crystal  symmetry  theory  formation energy from the elements [eV atom⁻¹]
BiGeSe$_2$I  C2/m  r2SCAN+D4  -0.32